Simulation summary

[PBEsol line-up and work functions (HSE06 valence edge cancels)] Ti–GaP(110) junction with 3 ML of AlP inserted at the interface: pinning factor S = 0.13
[PBEsol line-up and work functions (HSE06 valence edge cancels)] Ir–GaP(110) junction with 2 ML of AlP inserted at the interface: pinning factor S = 0.12
[PBEsol line-up and work functions (HSE06 valence edge cancels)] Ca–GaP(110) junction with 2 ML of AlP inserted at the interface: pinning factor S = 0.12
[PBEsol line-up and work functions (HSE06 valence edge cancels)] Ti–GaAs(110) junction with 3 ML of BeTe inserted at the interface: pinning factor S = 0.36
[PBEsol line-up and work functions (HSE06 valence edge cancels)] Au–GaP(110) junction with 1 ML of BeTe inserted at the interface: pinning factor S = 0.29